Crystal, Symmetry, System, Theory, V/N [Å³ per atom]
HgIn₄P₄S, R3m, -, PET-OMat-S (machine-learned potential), 26.6
AgPSe, Pnma, -1.6% biaxial strain in the (001) plane, MACE-MPA-0 (machine-learned potential), 22.8